When an O atom (bonded to 1 In and 3 Zn; to 1 In and 2 Zn without the defect; 3.90 Å from the defect) at interstitial H (charge +1; as a hydroxyl; nearest metals Zn at 2.3 Å, Zn at 2.4 Å, Ga at 2.8 Å, Zn at 3.1 Å and Ga at 3.2 Å) in amorphous In-Ga-Zn oxide (In:Ga:Zn = 1:1:2) is calculated with HSE06 on r2SCAN geometries (remark: such values missed their lab check; a learned potential made the glass), the ¹⁷O QCC (C_Q) is 3.34 MHz.

When N diffusion along the Σ13 (320)[001] symmetric tilt grain boundary in fcc Cu is calculated with r2SCAN meta-GGA (remark: this method missed its lab check), the activation enthalpy of diffusion in the [001] direction, including any defect formation enthalpy is 0.68 eV, the activation enthalpy of diffusion in the [2$\bar{3}$0] direction, including any defect formation enthalpy is 1.32 eV, the minimum activation energy over directions, referenced to bulk diffusion is -0.40 eV and the activation energy of the triple product sδD_gb minus that of bulk diffusion (easiest direction) is -1.18 eV.

We ran HSE06-D3(BJ) on the band of the Mo-O stretch of O bonded to two Al and Mo (mixed with the skeletal bend at Al bonded to six O; one mode per cell) at the reacting site after the step MoF6 → MoF5* + F* on α-Al$_2$O$_3$(0001) surface without adsorbates (lateral cell size 1.4 nm²) (remark: the product may have lower forms) and found that its average length of the stretching bonds is 1.782 Å.

When the recoil ejection of SiF2(OH) from the surface of rearranged form of amorphous SiO2 with free OH, then modified (added HF: 5.5 per nm²) (kick along the outward normal to the group SiF2(OH) as a whole, which has 1 Si-O bond to the surface and whose Si lies 1.40 Å below the highest atom, 1.45 nm² cell at 0 K, one trajectory after a recoil of 14.24 eV) is calculated with r2SCAN molecular dynamics (remark: a learned potential made the glass), the magnetic moment enclosed by the atom-centred spheres of the SiF$_2$(OH) at a simulation time of 127.3 fs is 0.40 Bohr magnetons, the magnetic moment enclosed by the atom-centred spheres of the SiF$_2$(OH) at a simulation time of 164.8 fs is 0.46 Bohr magnetons and the magnetic moment enclosed by the atom-centred spheres of the SiF$_2$(OH) at a simulation time of 204.96 fs is 0.48 Bohr magnetons.

We ran r2SCAN meta-GGA on a Ga atom (bonded to 4 O; 2.41 Å from the defect) at interstitial H (charge -1; as a hydroxyl; nearest metals Ga at 2.4 Å, Zn at 2.4 Å, In at 2.5 Å, In at 2.8 Å and Ga at 3.3 Å) in amorphous InGaZnO$_4$ quenched at 3 K/ps (remark: such values missed their lab check; a learned potential made the glass; it may ionize in a larger cell; metals trap two of the electrons, and in HSE06 such forms are almost never as stable as charge +1; includes a lasting rearrangement of the glass; the sign means little, as η is near 1) and found that its C_Q(⁷¹Ga) is 11.1 MHz and its asymmetry parameter η of the electric field gradient tensor is 0.99.

We ran DD-RSH-CAM on P on Se's site in MgZnSe2 [P-4m2] (an ordered alloy) (remark: a further charge may be stable; this method missed its lab check) and found that its most positive stable charge state is 3 e and its lowest stable charge state is -1 e.

We ran r2SCAN meta-GGA on the Ir$_\text{Al}$ defect in aluminum nitride (net magnetization 1 μB (q = +1), 2 μB (q = 0)) and found that its ΔQ in the one-dimensional configuration coordinate diagram (+1/0) is 1.42 amu^½ Å and its peak atomic displacement for the +1/0 charge-state pair is 0.11 Å.

When N on O's site next to N on O's site in HfO2 [Pca21] (charge +1, spin 1/2, on the O site with 3 Hf at a mean 2.10 Å and the O site with 3 Hf at a mean 2.10 Å, about C1 symmetry, nucleus: Hf with 6 O at 2.10 to 2.31 Å and 1 N at 2.17 Å, 3.04 Å from the atom with the most spin) is calculated with HSE06 hybrid DFT (remark: the electron may be partly the host's own; the isotropic part lacks core polarization), the Hf-177 isotropic HFCC is 83.3 MHz and the ¹⁷⁷Hf anisotropic hyperfine parameter b (A∥ = a + 2b) is 6.83 MHz.

When the reaction AlH3(N(CH3)3)* → AlH3* + N(CH3)3* on Al/Cu-terminated θ-CuAl2(101) is calculated with harmonic transition-state theory on RPBE//rev-vdW-DF2 (remark: a bond is so stretched that an adsorbate may be little more than its pieces; the barrier may be far too high, as the path may not begin at the reactant's lowest pose; it probably has a faster way to split), the log10 of the rate constant of the forward reaction in s⁻¹ at 200 °C is 8.5, the log10 of the rate constant of the forward reaction in s⁻¹ at 300 °C is 9.4 and the log10 of the rate constant of the forward reaction in s⁻¹ at 400 °C is 10.0.

We ran r2SCAN meta-GGA on an O atom (bonded to 3 Ga at 1.84 to 1.92 Å) in amorphous Ga$_2$O$_3$ (a-Ga$_2$O$_3$) (non-defective cell, melt-quench realization 6) (remark: such values missed their lab check; a learned potential made the glass) and found that its ¹⁷O QCC (C_Q) is 5.30 MHz and its asymmetry parameter η of the electric field gradient tensor is 0.19.

When In on Ga's site next to Mg on Ga's site in wurtzite GaN [P63mc] (charge 0, spin 1/2, about C1 symmetry, nucleus: Ga with 4 N at 1.91 to 1.96 Å, 1.91 Å from the atom with the most spin, the 3rd highest in isotropic coupling's size of 3 such) is calculated with r2SCAN on HSE06 geometries (remark: may not be the lowest state of this charge; the cell is far too small for this state; sensitive to the k-mesh), the nuclear quadrupole coupling constant (NQCC) of gallium-69 is -8.96 MHz and the spin-up minus spin-down electron count in the atom's Voronoi cell is -0.001 electrons.

When aluminum arsenide [F$\bar{4}$3m] (tensile loading in the [221] direction, uniaxial stress state) is calculated with r2SCAN meta-GGA (remark: this method missed its lab check), the ideal strength in tension (first peak of the true stress vs. strain curve) is 15.2 GPa and the ideal strength to Young's modulus ratio is 0.118.